La2 Mg1 S6 Si1 (space group R-3, no. 148)
functional: SevenNet-0 (machine-learned potential)
lowest Γ-point phonon frequency excluding acoustic modes (imaginary reported as negative): 73.33 1/cm

F5 Lu1 Sr1 (space group C2/c, no. 15)
functional: PET-MAD-S 1.6 (machine-learned potential)
lowest Γ-point phonon frequency excluding acoustic modes (imaginary reported as negative): 47.94 1/cm

MnB2 (manganese diboride) (space group P6/mmm, no. 191)
functional: MACE-MPA-0 (machine-learned potential)
remark: not the ground state
lowest Γ-point phonon frequency excluding acoustic modes (imaginary reported as negative): 384.0 1/cm

As3 B4 Ga1 P2 (space group R3m, no. 160)
functional: PET-OMat-S (machine-learned potential)
lowest Γ-point phonon frequency excluding acoustic modes (imaginary reported as negative): 58.87 1/cm

Ce2 Mn4 Sn4 Y1 (space group Immm, no. 71)
functional: PET-OMat-S (machine-learned potential)
lowest Γ-point phonon frequency excluding acoustic modes (imaginary reported as negative): 38.46 1/cm

C4H6Cl10Sn4 (space group P-1)
functional: rVV10
lowest Γ-point phonon frequency excluding acoustic modes (imaginary reported as negative): 37.29 1/cm

Ba1 Mn4 O7 (space group P63/m, no. 176)
functional: SevenNet-0 (machine-learned potential)
remark: not the ground state
lowest Γ-point phonon frequency excluding acoustic modes (imaginary reported as negative): 38.40 1/cm

Au1 Cr2 N1 (space group Pmmn, no. 59)
functional: PBEsol
remark: not the ground state; doubtful
lowest Γ-point phonon frequency excluding acoustic modes (imaginary reported as negative): -94.75 1/cm